Calculated properties

compound, case, theory, remark, BE(Si 2p3/2) relative to E_vac of the surface prior to adsorption (single-line experimental calibration) [eV]
hydroxylated (-111) face of monoclinic-phase HfO2 bearing 2.3 terminal and 2.3 bridging OH groups per square nanometer, "Si atom (bonded to 2 H and 2 N, and to O of the surface) of intact adsorbed SiH2(NEt2)2, adsorbate coverage of 0.57 per nm²", PBEsol ΔSCF on r2SCAN+rVV10 geometries, "its lab check passed, but had no case like this", 105.61